DFT results

α-Al2O3, C_O, charge 0, spin 1, about C2 symmetry, nucleus: Al with 5 O at 1.86 to 1.99 Å and 1 C at 1.94 Å, 1.94 Å from the atom with the most spin, mean of 2 alike by HSE06 hybrid DFT (remark: the isotropic part lacks core polarization) → principal ²⁷Al hyperfine coupling of smallest magnitude 0.02 MHz, intermediate-magnitude principal value of the ²⁷Al hyperfine tensor -0.89 MHz, aluminum-27 A-tensor principal value with the largest magnitude 10.2 MHz